Crystal, Symmetry, Theory, Remark, Formation energy per atom [eV per atom]
Ca2Ir4ZnGa3, P-4m2, r2SCAN meta-GGA, -, -0.6
Y₆As₅Bi, "C2/m, monoclinic", optB88-vdW, doubtful: it includes the strain energy of another functional's geometry, -1.5